{"formula": "Si4VW", "sg": "Cmmm", "case": "+0.5% strain applied along the [100] axis", "xc": "GGA-PBEsol", "mean density of states in a window of roughly ±0.2 eV centred on E_F [states/eV per atom]": 0.328, "ΔE vs. the undeformed cell [meV per atom]": 0.415, "stress along the uniaxial loading direction (positive for tension) [GPa]": 2.155}
{"formula": "MoTa", "sg": "R-3m", "xc": "LAK", "mean density of states in a window of roughly ±0.2 eV centred on E_F [states/eV per atom]": 0.834, "⟨v_F⟩ [10⁵ m/s]": 6.188}
{"formula": "Ba2MnSb4Ti", "sg": "I-4m2", "case": "+2.25% shear deformation between [110] and [001]", "xc": "GGA-PBEsol", "remark": "doubtful", "mean density of states in a window of roughly ±0.2 eV centred on E_F [states/eV per atom]": 0.522, "electron spin polarization in an energy window around E_F [%]": -77.87, "largest local spin magnetic moment μ_spin [μB]": 3.566, "ΔE vs. the undeformed cell [meV per atom]": 1.323, "σ_shear [GPa]": 0.650}
{"formula": "B2FeNi", "sg": "I-4m2", "xc": "GGA-PBEsol", "mean density of states in a window of roughly ±0.2 eV centred on E_F [states/eV per atom]": 0.623, "electron spin polarization in an energy window around E_F [%]": -44.70, "largest local spin magnetic moment μ_spin [μB]": 1.085}
{"formula": "LiZn", "sg": "R-3m", "case": "at 1.5 GPa", "xc": "GGA-PBEsol", "mean density of states in a window of roughly ±0.2 eV centred on E_F [states/eV per atom]": 0.325, "⟨v_F⟩ [10⁵ m/s]": 9.778}
{"formula": "CPbSnTi", "sg": "P3m1", "xc": "GGA-PBEsol", "mean density of states in a window of roughly ±0.2 eV centred on E_F [states/eV per atom]": 0.612, "⟨v_F⟩ [10⁵ m/s]": 2.758}
{"formula": "Cu3Au-type Cu3Pt", "xc": "GGA-PBE", "mean density of states in a window of roughly ±0.2 eV centred on E_F [states/eV per atom]": 0.444}
{"formula": "Mo3W4", "sg": "Fmm2", "case": "-1% strain applied along the [010] axis", "xc": "GGA-PBEsol", "mean density of states in a window of roughly ±0.2 eV centred on E_F [states/eV per atom]": 0.506, "ΔE vs. the undeformed cell [meV per atom]": 1.863, "stress along the uniaxial loading direction (positive for tension) [GPa]": -3.640}
{"formula": "W2N", "sg": "I41/amd", "xc": "GGA-PBE", "mean density of states in a window of roughly ±0.2 eV centred on E_F [states/eV per atom]": 0.570}
{"formula": "ClF2V", "sg": "P4/mmm", "case": "+1.5% biaxial strain in (110), no Poisson relaxation", "xc": "GGA-PBE", "mean density of states in a window of roughly ±0.2 eV centred on E_F [states/eV per atom]": 0.887, "⟨v_F⟩ [10⁵ m/s]": 1.590, "electron spin polarization in an energy window around E_F [%]": 100, "largest local spin magnetic moment μ_spin [μB]": 1.815, "mean biaxial stress (tension positive) [GPa]": 2.571}
{"formula": "CHfNTi", "sg": "R3m", "xc": "GGA-PBEsol", "mean density of states in a window of roughly ±0.2 eV centred on E_F [states/eV per atom]": 0.297, "⟨v_F⟩ [10⁵ m/s]": 6.706}
{"formula": "ZrTe2", "sg": "P-3m1", "case": "+0.75% biaxial strain in the (0001) plane", "xc": "LDA", "mean density of states in a window of roughly ±0.2 eV centred on E_F [states/eV per atom]": 0.329, "⟨v_F⟩ [10⁵ m/s]": 5.355, "ΔE vs. the undeformed cell [meV per atom]": 0.936, "mean biaxial stress (tension positive) [GPa]": 0.698}
{"formula": "N5Ta4V", "sg": "P-6m2", "case": "+0.8% (0001) biaxial strain", "xc": "r²SCAN", "mean density of states in a window of roughly ±0.2 eV centred on E_F [states/eV per atom]": 0.051, "ΔE vs. the undeformed cell [meV per atom]": 3.180, "mean biaxial stress (tension positive) [GPa]": 6.333}
{"formula": "NbS2", "case": "sheet", "xc": "GGA-PBEsol", "mean density of states in a window of roughly ±0.2 eV centred on E_F [states/eV per atom]": 0.621}
{"formula": "niobium diselenide", "sg": "P63/mmc", "xc": "LDA", "mean density of states in a window of roughly ±0.2 eV centred on E_F [states/eV per atom]": 0.835}
{"formula": "Al2Cu3Ru3", "sg": "R-3m", "case": "same cell size and shape as Ag3Cu3Al2", "xc": "r²SCAN", "mean density of states in a window of roughly ±0.2 eV centred on E_F [states/eV per atom]": 0.795}